Simulation summary

* C<sub>12</sub>H<sub>12</sub>IN<sub>3</sub>O (space group P-1, triclinic): r²SCAN + SOC valence-band spin-splitting energy 0.00 meV, spin-splitting parameter α of the valence band 0.00 eV Å, conduction-electron spin splitting 0.00 meV, k-linear conduction-band spin-splitting coefficient 0.00 eV Å
* BaMg<sub>2</sub>FeH<sub>8</sub> (space group P-3m1, trigonal): r²SCAN + SOC valence-band spin-splitting energy 0.00 meV, spin-splitting parameter α of the valence band 0.00 eV Å, conduction-electron spin splitting 0.00 meV, k-linear conduction-band spin-splitting coefficient 0.00 eV Å
* wadeite-type K<sub>2</sub>TiSi<sub>3</sub>O<sub>9</sub>: r²SCAN + SOC valence-band spin-splitting energy 0.00 meV, spin-splitting parameter α of the valence band 0.00 eV Å, conduction-electron spin splitting 0.00 meV, k-linear conduction-band spin-splitting coefficient 0.00 eV Å
* kyanite-type Al<sub>2</sub>GeO<sub>5</sub> (space group P-1, triclinic): r²SCAN + SOC valence-band spin-splitting energy 0.00 meV, spin-splitting parameter α of the valence band 0.00 eV Å, conduction-electron spin splitting 0.00 meV, k-linear conduction-band spin-splitting coefficient 0.00 eV Å
* Rb2Na2TeSe (space group P4mm): r²SCAN + SOC valence-band spin-splitting energy 0.00 meV, conduction-electron spin splitting 0.00 meV
* CsKGeSe<sub>3</sub> (space group C2/m, monoclinic): r²SCAN + SOC valence-band spin-splitting energy 0.00 meV, spin-splitting parameter α of the valence band 0.00 eV Å, conduction-electron spin splitting 0.00 meV, k-linear conduction-band spin-splitting coefficient 0.00 eV Å
* Cs<sub>2</sub>NaRhCl<sub>6</sub> (space group Fm-3m, cubic): r²SCAN + SOC valence-band spin-splitting energy 0.00 meV, spin-splitting parameter α of the valence band 0.00 eV Å, conduction-electron spin splitting 0.00 meV, k-linear conduction-band spin-splitting coefficient 0.00 eV Å
* Na<sub>2</sub>PHS<sub>4</sub> (space group Pmn2<sub>1</sub>, orthorhombic): r²SCAN + SOC valence-band spin-splitting energy 0.00 meV, conduction-electron spin splitting 0.00 meV
* orthorhombic Nb2BiCsO7 (space group Pmc21, #26): r²SCAN + SOC valence-band spin-splitting energy 15 meV, conduction-electron spin splitting 0.00 meV, k-linear conduction-band spin-splitting coefficient 0.10 eV Å
* Ag<sub>2</sub>Ga<sub>2</sub>TeSe<sub>3</sub> (space group C2, monoclinic): r²SCAN + SOC valence-band spin-splitting energy 31 meV, spin-splitting parameter α of the valence band 0.54 eV Å, conduction-electron spin splitting 0.00 meV, k-linear conduction-band spin-splitting coefficient 0.32 eV Å
* AgPbSbS<sub>3</sub> (space group P2<sub>1</sub>/c, monoclinic): r²SCAN + SOC valence-band spin-splitting energy 0.00 meV, spin-splitting parameter α of the valence band 0.00 eV Å, conduction-electron spin splitting 0.00 meV, k-linear conduction-band spin-splitting coefficient 0.00 eV Å
* RbCdPO<sub>4</sub> (space group P2<sub>1</sub>/m, monoclinic): r²SCAN + SOC valence-band spin-splitting energy 0.00 meV, spin-splitting parameter α of the valence band 0.00 eV Å, conduction-electron spin splitting 0.00 meV, k-linear conduction-band spin-splitting coefficient 0.00 eV Å
* C<sub>19</sub>H<sub>16</sub>N<sub>4</sub>S (space group P-1, triclinic): r²SCAN + SOC valence-band spin-splitting energy 0.00 meV, spin-splitting parameter α of the valence band 0.00 eV Å, conduction-electron spin splitting 0.00 meV, k-linear conduction-band spin-splitting coefficient 0.00 eV Å
* RbNa2Sn2Cl7 (space group Imm2): r²SCAN + SOC valence-band spin-splitting energy 7 meV, spin-splitting parameter α of the valence band 0.37 eV Å, conduction-electron spin splitting 240 meV, k-linear conduction-band spin-splitting coefficient 2.0 eV Å
* SbPO2Cl6 (space group P21/c): r²SCAN + SOC valence-band spin-splitting energy 0.00 meV, spin-splitting parameter α of the valence band 0.00 eV Å, conduction-electron spin splitting 0.00 meV, k-linear conduction-band spin-splitting coefficient 0.00 eV Å
* CsKCeF<sub>6</sub> (space group P-31c, trigonal): r²SCAN + SOC valence-band spin-splitting energy 0.00 meV, spin-splitting parameter α of the valence band 0.00 eV Å, conduction-electron spin splitting 0.00 meV, k-linear conduction-band spin-splitting coefficient 0.00 eV Å
* Ag<sub>5</sub>SbS<sub>4</sub>Br<sub>2</sub> (space group Amm2, orthorhombic): r²SCAN + SOC valence-band spin-splitting energy 9 meV, conduction-electron spin splitting 0.00 meV, k-linear conduction-band spin-splitting coefficient 0.16 eV Å
* Li<sub>2</sub>ScNpO<sub>6</sub> (space group R3, rhombohedral): r²SCAN + SOC valence-band spin-splitting energy 47 meV, conduction-electron spin splitting 23 meV
* Ba3TeO6 (space group R-3): r²SCAN + SOC valence-band spin-splitting energy 0.00 meV, spin-splitting parameter α of the valence band 0.00 eV Å, conduction-electron spin splitting 0.00 meV, k-linear conduction-band spin-splitting coefficient 0.00 eV Å
* Cs3Rb2AgCl6 (space group C2/m): r²SCAN + SOC valence-band spin-splitting energy 0.00 meV, spin-splitting parameter α of the valence band 0.00 eV Å, conduction-electron spin splitting 0.00 meV, k-linear conduction-band spin-splitting coefficient 0.00 eV Å
* B<sub>6</sub>N<sub>6</sub>H<sub>10</sub> (space group C2/c, monoclinic): r²SCAN + SOC valence-band spin-splitting energy 0.00 meV, spin-splitting parameter α of the valence band 0.00 eV Å, conduction-electron spin splitting 0.00 meV, k-linear conduction-band spin-splitting coefficient 0.00 eV Å
* B<sub>2</sub>Cl<sub>4</sub> (space group Pbca, orthorhombic): r²SCAN + SOC valence-band spin-splitting energy 0.00 meV, spin-splitting parameter α of the valence band 0.00 eV Å, conduction-electron spin splitting 0.00 meV, k-linear conduction-band spin-splitting coefficient 0.00 eV Å
* CsMo3I3Cl4 (space group P-31c): r²SCAN + SOC valence-band spin-splitting energy 0.00 meV, spin-splitting parameter α of the valence band 0.00 eV Å, conduction-electron spin splitting 0.00 meV, k-linear conduction-band spin-splitting coefficient 0.00 eV Å
* BaAuScTe<sub>3</sub> (space group Pnma, orthorhombic): r²SCAN + SOC valence-band spin-splitting energy 0.00 meV, spin-splitting parameter α of the valence band 0.00 eV Å, conduction-electron spin splitting 0.00 meV, k-linear conduction-band spin-splitting coefficient 0.00 eV Å